RuSbAs (Pmn21), conduction electrons by r2SCAN+SOC (remark: The undoped crystal's own electrons and holes change the coefficient by 10 μV/K or more up to 10¹⁹ per cm³ at 600 K and up to 10²⁰ at 900 K, and the second set's often at heavier doping and lower temperature too. Those values, of which some even have their sign reversed, hang on the gap, and on giving electrons and holes the same relaxation time. r2SCAN usually makes a gap too narrow. HSE06 gives these bands a gap of 0.72 eV) => maximum PF/τ at 600 K with a Seebeck coefficient of at least 100 μV/K in magnitude 28 ×10¹⁰ W/(m K² s)
iridium phosphide IrP2 (P21/c) by r²SCAN => dω/dP of the highest-frequency phonon 3.1 cm-1/GPa, mode Grüneisen parameter of the highest-frequency phonon 1.22, lowest mode Grüneisen constant from 50 cm-1 upwards 0.7, volumetric elastic modulus 207 GPa
K(NH3)2NH2 (C2221) by r2SCAN+rVV10 => high-frequency edge of the phonon DOS 3476 cm^-1, frequency of the uppermost LO branch as q → 0 3476 cm^-1, average phonon frequency ⟨ω⟩ 1209 cm^-1, first-moment Debye temperature 2319 K, max. phononic bandgap width 1474 cm^-1, ZPE 224.9 meV atom⁻¹
Mg2CdTeSe2 (Cmc21) by r2SCAN and r2SCAN+rVV10 => static relative permittivity 7.9